{"compound": "gas-phase ion-pair formation e⁻ + Me2S → SMe⁺ (rearranged) + CH3⁻ + e⁻", "system": "parent molecule: dimethyl sulfide", "method": "PBE0-D3(BJ)//ωB97X-D3(BJ)", "remark": "not checked against measurements", "thermodynamic energy threshold E_thr at 0 K [eV]": 11.12}